[r2SCAN shifted to the HSE06 gap] Ti2Mg2CaO7 (Imm2, orthorhombic): photon energy hν at the 1 per micron onset of direct absorption = 4.89 eV, calculated optical absorption onset relative to Eg = 0.94 eV, photon energy hν at the 10 per micron onset of direct absorption = 4.99 eV, optical absorption coefficient for vertical transitions at a wavelength of 589 nm = 0.00 per μm, ideal PCE at 0.5 μm absorber thickness (direct transitions only) = 0.0 %
[r2SCAN+U shifted to the HSE06 gap] FeNaF6 (P42nm, tetragonal): photon energy hν at the 1 per micron onset of direct absorption = 4.25 eV, calculated optical absorption onset relative to Eg = 0.29 eV, photon energy hν at the 10 per micron onset of direct absorption = 4.66 eV, optical absorption coefficient for vertical transitions at a wavelength of 589 nm = 0.00 per μm, ideal PCE at 0.5 μm absorber thickness (direct transitions only) = 0.0 %